## BaZrO3 perovskite, Ba site shared with 1 Bi and 1 K per 8 formula units, lowest arrangement found, stress-free, space group Pm
DD-PBE0 on r2SCAN+rVV10 geometries results
remark: not checked against measurements
calculated band gap: 5.1 eV

## Si–N scission in SiCN by F⁻(aq) with NH4⁺(aq) (cluster model: Si(CH3)(OH)2-NHSiH3), 3 further explicit waters, etchant at 1 mol/L, its parts already together, associative path
ωB97M-V/SMD//B3LYP-D4 results
remark: this method missed its lab check; ωB97M-V's Si-N barriers are far below those from measured etch rates
ΔG‡ at 25 °C (maximum rise in G from the reactants or any prior minimum): 59.6 kJ mol⁻¹
per-bond log10 TST rate (rate in s⁻¹) for 1 M preassociated etchant at T = 25 °C: 2.4

## pristine Ru(0001) slab, band of the rock of CH3 bonded to Si (mixed with the rock of CH3 bonded to Ru and Si; one mode per cell) at the reacting site after the step SiHMe3 → SiMe3* + H*, 1.0 nm² cell
r2SCAN+rVV10 results
remark: not checked against measurements; the product may have lower forms
per-cell infrared absorption intensity for light polarized normal to the surface: 0.5 km/mol

## interstitial Mo in amorphous MgAl2O4, charge 0, mean over cells' lowest sites
r2SCAN+rVV10 on r2SCAN geometries results
remark: not checked against measurements; a learned potential made the glass
formation energy in the Mo-rich limit (bulk Mo reference): 5.26 eV
solution energy relative to a free Mo atom: -0.73 eV

## amorphous indium gallium oxide with an atomic In:Ga ratio of 2:1, O atom (bonded to 3 In and 1 Ga at 1.85 to 2.39 Å), defect-free, quenched sample 7
HSE06 on r2SCAN geometries results
remark: such values missed their lab check; a learned potential made the glass
oxygen-17 quadrupolar coupling C_Q: 2.46 MHz

## Al2MgO4 spinel (Fd-3m), interstitial Ru
r2SCAN with HSE06 band edges results
remark: a lower state may be missing; the guest may have taken a host atom's site; less sure for a partly filled d or f shell; an unsure finite-size correction; the carriers may be the host's own; a charge may not be stable; the host's gap may be too narrow
transition level (5+/4+) above E_v: 0.52 eV
transition level (5+/4+) below E_c: 6.67 eV

## hexagonal titanium boride TiB2 (P6/mmm), Cd substituting for Ti
RPBE on r2SCAN geometries results
remark: not checked against measurements; may not be converged with the cell's size
dissolution energy of Cd with elemental bulk Cd and Ti as reference states: 6.69 eV

## amorphous InGaZnO4, reaction Zn-O + H2S → Zn-SH + H-O of one molecule with one Zn-O bond, at one 1.92 Å bond picked as typical, with the attacked Zn bonded to 4 O, and the leaving O to 1 Ga, 1 Zn and 1 In at angles of 110° and 113° to the bond
r2SCAN+rVV10 results
remark: not checked against measurements; a learned potential made the glass; other bonds change too; the search is unsure in glasses with a metal
energy of the molecular precursor state relative to the gas-phase molecule plus the empty glass: 3.70 eV

## amorphous SiO2 with 4.1 OH per nm², band of the O-H stretch of hydrogen-bonded OH bonded to Si (the higher in wavenumber of 2 such; one mode per cell) at the reacting site after the step O-H* + O-Hf(OH)3* → (O)2Hf(OH)2* + H2O (earlier: HfCl4 binds at O-H and loses Cl as HCl, then H2O replaces the grafted group's Cl with OH, releasing HCl (three times)), 1.5 nm² cell
r2SCAN+rVV10 results
remark: one small patch, and a learned potential made the glass; the product may have lower forms
average length of the bonds undergoing the stretching vibration: 0.979 Å
longitudinal Cartesian force constant between the bonded atoms: 41.1 eV/Å²
H···O hydrogen-bond length: 1.73 Å

## gas-phase reaction SiH(CH3)(OCH3)2 + CH3OH → SiH(OCH3)3 + CH4
PBE0-D3(BJ)//ωB97X-D3(BJ) results
remark: the same calculation in ωB97M-V missed its lab check on activation energies
activation enthalpy at 298 K relative to the separated reactants on the singlet surface: 141.1 kJ mol⁻¹

## SiH2Cl adsorbate on Si-terminated NbSi2(10-12) bearing 6.5 Br atoms nm⁻², 1.53 nm² cell
optB88-vdW//rev-vdW-DF2 results
remark: the same calculation in rev-vdW-DF2 missed its lab check on clean surfaces; the surface itself rearranges
E_form (ref. SiH4(g), HCl(g), H2(g)): -0.74 eV
E_ads − E_ads(clean surface), positive if weaker: 0.86 eV

## O interstitial near the SiO2–Si(111) interface, 0.7 Å into the Si from interface 2, bonded to 2 Si at charge 0, bonded to 2 Si at charge -2
HISS results
remark: one site in one model; one charge is only metastable; its rebonding leaves an atom further out short of a bond; the defect moves or rebonds away from this site; its depth differs with its charge; the same calculation in HSE06 missed its lab check
Fermi energy relative to the Si VBM at which charge states 0 and -1 are equally stable: 3.75 eV
Fermi energy relative to the Si VBM at which charge states 0 and -2 are equally stable: 2.73 eV

## MgO(100) with each replaced O exchanged for 2 Cl, 2.8 per nm², starting from the bare surface, recoil ejection of Mg from the surface, kick along the outward normal to the Mg atom, which has 1 Mg-O and 3 Mg-Cl bonds to the surface and lies 0.40 Å below the highest atom, 1.41 nm² cell at 0 K, one trajectory after a recoil of 11.14 eV
r2SCAN molecular dynamics results
force on magnesium directed back towards the surface at 5.77 fs: 1.14 eV/Å
force on magnesium directed back towards the surface at 11.7 fs: 2.10 eV/Å
force on magnesium directed back towards the surface at 16.88 fs: 3.35 eV/Å
force on magnesium directed back towards the surface at 23.71 fs: 4.21 eV/Å
force on magnesium directed back towards the surface at 31.72 fs: 3.88 eV/Å
force on magnesium directed back towards the surface at 39.74 fs: 2.10 eV/Å

## O adatom on Ir(110)
transition-state theory on PBEsol results
remark: the same calculation in r2SCAN+rVV10 missed its lab check on barriers
hop frequency per pathway in the easiest direction at 25 °C: 0.022 s⁻¹
hop frequency per pathway in the easiest direction at 100 °C: 22 s⁻¹
hop frequency per pathway in the easiest direction at 250 °C: 56000 s⁻¹
hop frequency per pathway in the easiest direction at 400 °C: 4.4e+06 s⁻¹

## Ti at the Σ19 (331)[1-10] symmetric tilt CSL boundary in fcc Al, substituting for Al, 1.15 solute atoms per nm²
DFT-r2SCAN results
nearest-neighbor Ti-Al distance (shortest): 2.75 Å
segregation-induced normal expansion of the grain boundary, relative to the undecorated boundary: 0.03 Å

## gaseous CF3CHFCF3, name: 1,1,1,2,3,3,3-heptafluoropropane
binary-encounter-Bethe (BEB) theory on G0W0 levels//ωB97X-D3(BJ) results
remark: not checked against measurements
electron energy at the ionization cross section maximum: 118 eV